Computed values

- splitting of CH3N(C)CH2* into CH3NC* + CH2* on the mixed aluminum/cobalt-terminated CoAl(110) surface: optB88-vdW//rev-vdW-DF2 (remark: the same calculation in rev-vdW-DF2 missed its lab check; the program warned about an electronic state) energy barrier for the surface reaction from the adsorbed initial state 0.93 eV
- amorphous In-Ga-Zn-O (In:Ga:Zn = 3:1:1), In atom (bonded to 6 O; 3.78 Å from the defect) at interstitial H (charge -1; as a hydroxyl; nearest metals Ga at 2.5 Å, In at 2.7 Å, In at 3.0 Å, In at 3.0 Å and In at 3.3 Å): r2SCAN meta-GGA (remark: not checked against measurements; a learned potential made the glass; it may ionize in a larger cell; metals trap two of the electrons, and in HSE06 such forms are almost never as stable as charge +1; includes a lasting rearrangement of the glass; without the cell's charged background, about 0.2 eV higher per unit of positive charge; with the core hole its sign may differ) In 1s BE shift (initial state only) vs. mean In BE of the defect-free film -0.28 eV, In 1s binding energy shift in the initial-state approximation, relative to the same atom without the defect -0.12 eV